First-principles data

Q: What does rev-vdW-DF2 give for GaBNSb [R3m]?
A: The mass per unit volume is 5.836 g/cm^3, the average nearest-neighbor distance is 1.859 angstrom, the unit-cell parameter a is 3.494 angstrom, the unit cell dimension c is 17.46 angstrom and the average B-site bond length (first coordination sphere) is 1.540 angstrom.

Q: What does PET-OMat-S (machine-learned potential) give for AgCdSb [F-43m]?
A: The formation energy is 0.01 eV per atom.

Task: estimate the PBEsol result for GaVC2 [P3m1] (+1.5% uniaxial strain along [0001]).
Answer: mean lateral strain ε_lat -0.280 %

Q: What does PBE give for Co3Cu2 [P3m1]?
A: The unit-cell parameter a is 2.505 angstrom, the unit cell dimension c is 20.80 angstrom, the mass per unit volume is 8.929 g/cm^3, the average nearest-neighbor distance is 2.471 angstrom, the shortest Cu nearest-neighbour distance is 2.505 angstrom and the longest center-to-vertex distance in the Cu coordination polyhedron is 2.585 angstrom.